Calculated properties

When an O atom (bonded to 3 Ga; 2.82 Å from the defect) at an O vacancy holding one H (charge -1; as H on metal; the missing O was bonded to 3 Ga; nearest metals Ga at 1.6 Å, In at 2.2 Å, Ga at 2.3 Å, Ga at 2.9 Å and Ga at 3.4 Å) in indium gallium oxide (amorphous, 1 In per 2 Ga) is calculated with DFT (r2SCAN) (remark: such values missed their lab check; a learned potential made the glass; metals trap two of the electrons, and in HSE06 such forms are almost never as stable as charge +1), the C_Q (e²qQ/h) of ¹⁷O is 5.01 MHz and the EFG tensor asymmetry is 0.56.